First-principles data

With PBEsol, we obtain for TlAgAl2F8 (space group I4/mmm, #139) a crystallographic density Dx of 5.351 g/cm3, an average nearest-neighbour interatomic distance of 1.973 angstrom, a lattice parameter a of 5.088 angstrom, a lattice parameter c of 12.43 angstrom, a mean separation ⟨d⟩ between thallium and its 8 closest neighbors of 2.863 angstrom and a mean separation ⟨d⟩ between silver and its 8 closest neighbors of 2.863 angstrom.

Calculations on Sn2Si2Ge3C (space group Fmm2, #42) with PBE yield a crystallographic density Dx of 4.987 g/cm3, an average nearest-neighbour interatomic distance of 2.222 angstrom, a lattice parameter a of 7.842 angstrom, a unit-cell parameter b of 7.982 angstrom, a lattice parameter c of 11.14 angstrom and a mean separation ⟨d⟩ between germanium and its 4 closest neighbors of 2.548 angstrom.

Calculations on Al12Sb3PAs8 (space group Cm, #8) with PBE yield a crystallographic density Dx of 3.677 g/cm3, an average nearest-neighbour interatomic distance of 2.488 angstrom, a lattice parameter a of 13.68 angstrom, a unit-cell parameter b of 12.39 angstrom, a lattice parameter c of 7.139 angstrom and a β (conventional cell) of 100.1 °.

Calculations on ordered Ga0.25Al0.75Sb0.75As0.25 (space group Amm2, #38) with r²SCAN yield a crystallographic density Dx of 4.416 g/cm3, an average nearest-neighbour interatomic distance of 2.576 angstrom, a lattice parameter a of 4.287 angstrom, a unit-cell parameter b of 8.565 angstrom, a lattice parameter c of 12.10 angstrom and a mean separation ⟨d⟩ between arsenic and its 4 closest neighbors of 2.539 angstrom.

Calculations on LiAlSe2 (space group I-42d, #122) with PBEsol yield a crystallographic density Dx of 3.448 g/cm3, an average nearest-neighbour interatomic distance of 2.436 angstrom, a lattice parameter a of 5.880 angstrom, a lattice parameter c of 10.69 angstrom and a mean separation ⟨d⟩ between aluminum and its 4 closest neighbors of 2.399 angstrom.

With PBE, we obtain for SnSiC2 (space group P-4m2) a crystallographic density Dx of 5.380 g/cm3, an average nearest-neighbour interatomic distance of 1.997 angstrom, a mean separation ⟨d⟩ between silicon and its 4 closest neighbors of 1.943 angstrom and a mean separation ⟨d⟩ between tin and its 4 closest neighbors of 2.160 angstrom.

Calculations on Al6AsP2Sb3 (space group Pmm2) with PBEsol yield a crystallographic density Dx of 3.678 g/cm3, an average nearest-neighbour interatomic distance of 2.481 angstrom, a lattice parameter a of 4.136 angstrom, a unit-cell parameter b of 12.49 angstrom, a lattice parameter c of 5.802 angstrom and a mean separation ⟨d⟩ between arsenic and its 4 closest neighbors of 2.486 angstrom.

With PBEsol, we obtain for BaSrSbVO6 (space group F-43m, #216) a crystallographic density Dx of 6.397 g/cm3, an average nearest-neighbour interatomic distance of 2.163 angstrom, a lattice parameter a of 8.003 angstrom, a mean separation ⟨d⟩ between barium and its 12 closest neighbors of 2.829 angstrom and a mean separation ⟨d⟩ between strontium and its 12 closest neighbors of 2.829 angstrom.

With PBEsol, we obtain for Hf2ZrSnSi4O16 (space group P-4m2) a crystallographic density Dx of 6.011 g/cm3, an average nearest-neighbour interatomic distance of 1.712 angstrom, a lattice parameter a of 6.565 angstrom, a lattice parameter c of 5.995 angstrom, a mean separation ⟨d⟩ between tin and its 8 closest neighbors of 2.194 angstrom and a mean separation ⟨d⟩ between zirconium and its 8 closest neighbors of 2.191 angstrom.

With PBEsol, we obtain for ReWMo2O12 (space group I4mm, #107) a crystallographic density Dx of 5.706 g/cm3, an average nearest-neighbour interatomic distance of 1.821 angstrom, a lattice parameter a of 7.517 angstrom, a lattice parameter c of 7.767 angstrom, a mean separation ⟨d⟩ between tungsten and its 5 closest neighbors of 1.876 angstrom and a mean separation ⟨d⟩ between rhenium and its 5 closest neighbors of 1.851 angstrom.

Calculations on ordered Mg0.5Cd0.5Cu2 (space group I-4m2, #119) with r²SCAN yield a crystallographic density Dx of 7.643 g/cm3, an average nearest-neighbour interatomic distance of 2.602 angstrom, a mean separation ⟨d⟩ between magnesium and its 16 closest neighbors of 2.925 angstrom and a mean separation ⟨d⟩ between cadmium and its 16 closest neighbors of 2.925 angstrom.

Calculations on ordered InSb0.5As0.25P0.25 (space group P-42m, #111) with PBE yield a crystallographic density Dx of 5.279 g/cm3, an average nearest-neighbour interatomic distance of 2.690 angstrom, a lattice parameter a of 6.327 angstrom, a lattice parameter c of 6.354 angstrom, a mean separation ⟨d⟩ between arsenic and its 4 closest neighbors of 2.705 angstrom and a mean separation ⟨d⟩ between antimony and its 4 closest neighbors of 2.822 angstrom.